DFT results

| Crystal | Symmetry | Method | Result |
|---|---|---|---|
| La5Sn2Te2 | Cmce | r2SCAN+rVV10 | average net Bader charge per La atom 1.26 e; average net Bader charge per Sn atom -1.67 e; average net Bader charge per Te atom -1.48 e |
| NaSr3PtO6 | R-3c | DFT (r2SCAN) | average net Bader charge per Na atom 0.86 e; average net Bader charge per Sr atom 1.60 e; average net Bader charge per Pt atom 1.66 e; average net Bader charge per O atom -1.22 e |
| NaAg(NO2)2 | Fdd2 | DFT (r2SCAN) | average net Bader charge per Na atom 0.90 e; average net Bader charge per Ag atom 0.70 e; average net Bader charge per N atom 0.48 e; average net Bader charge per O atom -0.64 e |
| CePS | Pnma | DFT (r2SCAN) | average net Bader charge per Ce atom 1.80 e; average net Bader charge per P atom -0.55 e; average net Bader charge per S atom -1.25 e |
| CuZnF6 | R-3 | DFT (r2SCAN) | average net Bader charge per Cu atom 1.83 e; average net Bader charge per Zn atom 1.70 e; average net Bader charge per F atom -0.59 e |
| Ti2PtAuAl2 | P-6m2 | DFT (r2SCAN) | average net Bader charge per Ti atom 1.33 e; average net Bader charge per Pt atom -3.21 e; average net Bader charge per Au atom -2.77 e; average net Bader charge per Al atom 1.65 e |
| LiCm(CO3)2 | C2/c | DFT (r2SCAN) | average net Bader charge per Li atom 0.90 e; mean net Bader charge per curium atom 2.30 e; average net Bader charge per C atom 2.39 e; average net Bader charge per O atom -1.33 e |
| Sr3ScAs3 | Cmce | r2SCAN+rVV10 | average net Bader charge per Sr atom 1.43 e; average net Bader charge per Sc atom 1.54 e; average net Bader charge per As atom -1.94 e |
| La3GaSi2 | Pnma | DFT (r2SCAN) | average net Bader charge per La atom 1.23 e; average net Bader charge per Ga atom -0.69 e; average net Bader charge per Si atom -1.50 e |
| AgSeS | P2/m | DFT (r2SCAN) | average net Bader charge per Ag atom 0.46 e; average net Bader charge per Se atom -0.18 e; average net Bader charge per S atom -0.28 e |
| CsTlSnCl4 | I4mm | r2SCAN+rVV10 | average net Bader charge per Cs atom 0.89 e; average net Bader charge per Tl atom 0.78 e; average net Bader charge per Sn atom 1.32 e; average net Bader charge per Cl atom -0.75 e |
| FrPaB2O6 | Pmn21 | DFT (r2SCAN) | average net Bader charge per Fr atom 0.92 e; average net Bader charge per Pa atom 3.08 e; average net Bader charge per B atom 2.42 e; average net Bader charge per O atom -1.47 e |
| Sb4Te2Se | R-3m | r2SCAN+rVV10 | average net Bader charge per Sb atom 0.37 e; average net Bader charge per Te atom -0.36 e; average net Bader charge per Se atom -0.74 e |
| Sr3ScTa2O9 | P-3m1 | DFT (r2SCAN) | average net Bader charge per Sr atom 1.63 e; average net Bader charge per Sc atom 2.04 e; average net Bader charge per Ta atom 2.83 e; average net Bader charge per O atom -1.40 e |
| MgSn2O2(PO4)2 | Fdd2 | DFT (r2SCAN) | average net Bader charge per Mg atom 1.78 e; average net Bader charge per Sn atom 2.67 e; average net Bader charge per P atom 3.89 e; average net Bader charge per O atom -1.49 e |
| MgPd3Al9 | C2/m | DFT (r2SCAN) | average net Bader charge per Mg atom 1.62 e; average net Bader charge per Pd atom -2.71 e; average net Bader charge per Al atom 0.72 e |
| La2Ir4GaSn3 | P-4m2 | DFT (r2SCAN) | average net Bader charge per La atom 1.65 e; average net Bader charge per Ir atom -1.30 e; average net Bader charge per Ga atom 0.40 e; average net Bader charge per Sn atom 0.49 e |
| BaIn2Sb | P4mm | r2SCAN+rVV10 | average net Bader charge per Ba atom 1.24 e; average net Bader charge per In atom -0.05 e; average net Bader charge per Sb atom -1.14 e |
| Mn2V3Te8 | C2/m | r2SCAN+rVV10 | average net Bader charge per Mn atom 0.92 e; average net Bader charge per V atom 1.14 e; average net Bader charge per Te atom -0.66 e |
| CaMg9Zn3 | C2/m | DFT (r2SCAN) | average net Bader charge per Ca atom 1.29 e; average net Bader charge per Mg atom 0.99 e; average net Bader charge per Zn atom -3.26 e |
| Na2SnSe3 | C2/m | r2SCAN+rVV10 | average net Bader charge per Na atom 0.85 e; average net Bader charge per Sn atom 1.42 e; average net Bader charge per Se atom -1.04 e |
| Nb2PdAl | P4/mmm | DFT (r2SCAN) | average net Bader charge per Nb atom 0.48 e; average net Bader charge per Pd atom -1.66 e; average net Bader charge per Al atom 0.71 e |
| CaMnSiO4 | Cmcm | r2SCAN+U | average net Bader charge per Ca atom 1.62 e; average net Bader charge per Mn atom 1.50 e; average net Bader charge per Si atom 3.30 e; average net Bader charge per O atom -1.60 e |
| Li6MgPb2 | P-3m1 | DFT (r2SCAN) | average net Bader charge per Li atom 0.84 e; average net Bader charge per Mg atom 1.10 e; average net Bader charge per Pb atom -3.08 e |
| SrMnC | P4/nmm | r2SCAN+rVV10 | average net Bader charge per Sr atom 1.03 e; average net Bader charge per Mn atom 0.80 e; average net Bader charge per C atom -1.73 e |
| Ti4MnAl3 | P4/mmm | DFT (r2SCAN) | average net Bader charge per Ti atom 0.90 e; average net Bader charge per Mn atom -1.27 e; average net Bader charge per Al atom -0.77 e |
| K4YAc3O8 | R-3m | DFT (r2SCAN) | average net Bader charge per K atom 0.81 e; average net Bader charge per Y atom 2.18 e; average net Bader charge per Ac atom 2.16 e; average net Bader charge per O atom -1.49 e |
| CaAg2F8 | C2/c | DFT (r2SCAN) | average net Bader charge per Ag atom 1.54 e; average net Bader charge per Ca atom 1.72 e; average net Bader charge per F atom -0.60 e |
| LuTa3O9 | P2_1/m | DFT (r2SCAN) | average net Bader charge per Lu atom 2.28 e; average net Bader charge per Ta atom 3.04 e; average net Bader charge per O atom -1.27 e |
| La6In5Bi | Immm | DFT (r2SCAN) | average net Bader charge per La atom 1.16 e; average net Bader charge per In atom -1.12 e; average net Bader charge per Bi atom -1.38 e |
| SrTiPt2Al | I-4m2 | DFT (r2SCAN) | average net Bader charge per Sr atom 1.39 e; average net Bader charge per Ti atom 1.43 e; average net Bader charge per Pt atom -2.29 e; average net Bader charge per Al atom 1.76 e |
| Sr4Al5Ge6 | Cmc21 | DFT (r2SCAN) | average net Bader charge per Sr atom 1.35 e; average net Bader charge per Al atom 1.27 e; average net Bader charge per Ge atom -1.96 e |